[HSE06 hybrid DFT] calcium aluminum selenide (CaAl2Se4) (Cccm, orthorhombic), Si-on-Al substitution (SiAl), 1/12 substitution: substitution energy = 3.06 eV
[MACE-MPA-0 (machine-learned potential)] AgInSeTe (R3m): lowest optical phonon at the zone centre (negative if imaginary) = 30.12 cm⁻¹
[r2SCAN meta-GGA] Y-Ir-Pd-Al compound Y3IrPd2Al3 (P-62m, hexagonal), (10-10) slab, film thickness 12.1 Å: mean distance to the nearest neighbour = 2.700 Å, distance between the film's outermost nuclei = 10.83 Å, shortest distance between two atoms = 2.592 Å
[optPBE-vdW] CaLaZn (I4mm): density of states within about 0.4 eV of the Fermi level = 1.039 states/eV per atom